1. Mo (space group Im-3m), solute Pb on the (110) surface, unreconstructed, with the step along [1-11], on the vicinal (5 4 -1) surface with terraces 11.5 Å wide, one Pb per 8.1 Å of step, with Pb as an adatom on the terrace: DFT-PBEsol height h above the ideal (unrelaxed) terrace 2.23 Å, shortest lead-molybdenum distance 2.83 Å